Calculated properties

| Crystal | Symmetry | Case | Functional | Calculated band gap [eV] |
|---|---|---|---|---|
| rhombohedral SbSeCl | R-3m | two-dimensional (2D) nanosheet, 1-layer-thick film | HSE12+SOC | 1.99 |